Crystal; Symmetry; System; Theory; Remark; Ionisation energy [eV]
orthorhombic Li₄CuNBr₂(100) slab; Immm; 3.6 Å thin film; r2SCAN+D4; -; 4.59
orthorhombic silver thioarsenate (Ag₃AsS₄); Pmn2₁; (100) surface plane, 7.7 Å thin film; r2SCAN+D3(BJ)-ATM; -; 5.99
tetragonal InAl₂P₂As(100) slab; I-4m2; 8.0 Å thin film; HISS; -; 6.14
rhombohedral Ga₃Al₂N₂As₃(11-20) slab; R3m; 5.5 Å thin film; DFT-PBEsol; -; 5.10
HfSeTe; -; neutral Vac_Hf (next to 4 Se and 2 Te) in a sheet, supercell size: 27 atoms; DFT-HSE06; doubtful; 5.75
orthorhombic CdHgOSe(100) slab; Pca2₁; 6.7 Å thin film; DFT-HSE06; -; 5.95
Li2HfCl6; R-3; sheet, 3 layers; DFT (LDA); -; 8.51
ZnInNO; Pca21; (100) surface, 8.8 Å film; DFT-PBEsol; -; 5.48